{"formula": "cubic perovskite BaTiO3", "case": "(110) surface", "xc": "r2SCAN+rVV10", "surface energy [J/m²]": 1.42}
{"formula": "AuGa5Te8", "sg": "P-42m", "case": "(001) surface", "xc": "r2SCAN+rVV10", "remark": "may be polar", "surface energy [J/m²]": 0.35}
{"formula": "La5Pb3C", "sg": "P63/mcm", "case": "(10-12) surface", "xc": "r2SCAN", "surface energy [J/m²]": 0.76}
{"formula": "Fe2Co5Ge", "sg": "Pbam", "case": "(021) surface", "xc": "r2SCAN", "remark": "perhaps lowered by a distortion", "surface energy [J/m²]": 2.24}